compound  symmetry  case  measured  method  remark  result
C54 TiGe2 (001) surface  #70  t_film = 8.8 Å  -  revPBE  -  density of states within about 0.2 eV of the Fermi level 0.939 states/eV per atom
orthorhombic Ta2AsP (100) surface  #44  t_film = 10.1 Å  -  r²SCAN  -  density of states within about 0.2 eV of the Fermi level 0.357 states/eV per atom
hcp K  P63/mmc  -  -  PBE  -  density of states within about 0.2 eV of the Fermi level 0.740 states/eV per atom; mean Fermi velocity 7.928 10⁵ m/s
rhombohedral VGe2Sb  #160  -  -  LDA  -  density of states within about 0.2 eV of the Fermi level 0.758 states/eV per atom; mean Fermi velocity 2.485 10⁵ m/s; shear modulus (Hill average) 29.60 GPa; Young's modulus (Hill average) 78.11 GPa; elastic constant C11 106.5 GPa; elastic constant C12 51.61 GPa
theta-Al2Cu (101) surface  #140  t_film = 5.6 Å  -  PBEsol  -  density of states within about 0.2 eV of the Fermi level 0.399 states/eV per atom
monoclinic VSnS4  #10  -  -  PBE+D3(BJ)  -  density of states within about 0.2 eV of the Fermi level 0.456 states/eV per atom; spin polarisation near the Fermi level 61.14 %; largest spin moment on one atom 0.804 μB
alpha-Bi2Pd  C2/m  -  -  LDA  doubtful  density of states within about 0.2 eV of the Fermi level 0.371 states/eV per atom
tetragonal SrCu2Sb2  #129  -  -  r²SCAN  -  density of states within about 0.2 eV of the Fermi level 0.308 states/eV per atom
hexagonal close-packed Pd (10-10) surface  -  t_film = 14.4 Å  -  BLYP  doubtful  density of states within about 0.2 eV of the Fermi level 1.931 states/eV per atom
Pd2PtCo3O6  -  slab model of the (100) surface, film thickness ~13 Å, plane indexed on the ordered lattice, S replacing the outermost O atoms  -  LDA  -  density of states within about 0.2 eV of the Fermi level 0.381 states/eV per atom
MgFe2O3  -  slab model of the (001) surface, roughly 13 Å in thickness, outermost Fe sites occupied by Ni  -  PBEsol  doubtful  density of states within about 0.2 eV of the Fermi level 0.559 states/eV per atom; spin polarisation near the Fermi level -70.58 %
Mo  Im-3m  (110) surface, 4.4 Å film  -  r²SCAN  -  density of states within about 0.2 eV of the Fermi level 0.962 states/eV per atom
rock-salt ScBi (001) surface  #225  t_film = 9.0 Å  -  PBEsol  -  density of states within about 0.2 eV of the Fermi level 0.218 states/eV per atom
HfTiN2  P4/mmm  -  -  PBE  -  density of states within about 0.2 eV of the Fermi level 0.396 states/eV per atom; mean Fermi velocity 7.548 10⁵ m/s
monoclinic TiTaSiGe (010) surface  #8  t_film = 7.1 Å  -  PBE  -  density of states within about 0.2 eV of the Fermi level 0.802 states/eV per atom
rhombohedral RhCo (10-11) surface  #166  t_film = 9.0 Å  -  PBE  -  density of states within about 0.2 eV of the Fermi level 1.454 states/eV per atom; spin polarisation near the Fermi level -19.18 %; largest spin moment on one atom 1.830 μB
tetragonal MnAu4  #87  -  ordered moment = 4.15 μB (for Mn)  PBEsol  -  density of states within about 0.2 eV of the Fermi level 0.310 states/eV per atom; spin polarisation near the Fermi level -3.97 %; largest spin moment on one atom 3.933 μB
monoclinic HfZrNbN3 (100) surface  #11  t_film = 16.7 Å  -  PBE  -  density of states within about 0.2 eV of the Fermi level 0.404 states/eV per atom
trigonal HfTiVN3 (11-20) surface  #156  t_film = 9.2 Å  -  r²SCAN+rVV10  doubtful  density of states within about 0.2 eV of the Fermi level 0.461 states/eV per atom
orthorhombic IrSi  -  -  -  PBE  -  density of states within about 0.2 eV of the Fermi level 0.367 states/eV per atom
Sr2AuC  -  slab model of the (001) surface, thickness t ≈ 10 Å  -  PBE  -  density of states within about 0.2 eV of the Fermi level 0.935 states/eV per atom
orthorhombic WHfO4 (010) surface  #47  t_film = 10.3 Å  -  optB86b-vdW  -  density of states within about 0.2 eV of the Fermi level 0.357 states/eV per atom
hexagonal close-packed Ir (10-10) surface  -  t_film = 14.3 Å  -  PBE  -  density of states within about 0.2 eV of the Fermi level 1.392 states/eV per atom
TiSnSe4  C2/m  -  -  PBEsol  -  density of states within about 0.2 eV of the Fermi level 0.350 states/eV per atom